r²SCAN gives Mo2 N3 Nb1 (#187) (+1% biaxial strain in the (10-10) plane, other dimensions held) an electronic density of states near the Fermi level (within about 0.4 eV) of 0.432 states/eV per atom, an energy relative to the unstrained structure of 5.187 meV atom⁻¹ and a direction-averaged in-plane stress σip (positive for tension) of 8.331 GPa.

PBEsol gives Ga6SbPSe4 (C2/m) (on the lattice of Ga6SbPTe4) an electronic density of states near the Fermi level (within about 0.4 eV) of 0.342 states/eV per atom.

LDA predicts that As1 Au1 Cl1 Sb1 (#156) (at 2 GPa) has an electronic density of states near the Fermi level (within about 0.4 eV) of 0.463 states/eV per atom.

r²SCAN+rVV10 gives B7 In1 N8 (#187) (remark: doubtful) an electronic density of states near the Fermi level (within about 0.4 eV) of 0.059 states/eV per atom.

LDA predicts that Co1 Ni3 Si8 (#47) (+2.25% shear strain between [001] and [100]) (remark: doubtful) has an electronic density of states near the Fermi level (within about 0.4 eV) of 0.191 states/eV per atom.

PBEsol gives Hf1 N7 Ti4 V2 (#160) (-2.25% biaxial strain in the (0001) plane) an electronic density of states near the Fermi level (within about 0.4 eV) of 0.472 states/eV per atom, an energy relative to the unstrained structure of 16.26 meV atom⁻¹ and a direction-averaged in-plane stress σip (positive for tension) of -12.76 GPa.

PBE+D3(BJ) gives SnGa4Te7 (P-3m1) (on the lattice of GeGa4Te7) an electronic density of states near the Fermi level (within about 0.4 eV) of 0.427 states/eV per atom.

PBE gives Hf1 Nb2 S8 Zr1 (#12) an electronic density of states near the Fermi level (within about 0.4 eV) of 0.391 states/eV per atom.

PBE gives Ru1 W1 (#123) an electronic density of states near the Fermi level (within about 0.4 eV) of 0.934 states/eV per atom and a ΔE relative to the R3̄m configuration of -86.99 meV atom⁻¹.

PBEsol gives Ta3Ir2Co6Al (Cm) (at 12 GPa) an electronic density of states near the Fermi level (within about 0.4 eV) of 1.057 states/eV per atom.

r²SCAN+D3(BJ) predicts that Se8 Sn3 Ti1 (#12) (+1% biaxial strain in the (100) plane) (remark: doubtful) has an electronic density of states near the Fermi level (within about 0.4 eV) of 0.169 states/eV per atom.

rSCAN predicts that Bi3 In5 (#140) (at 4 GPa) has an electronic density of states near the Fermi level (within about 0.4 eV) of 0.430 states/eV per atom.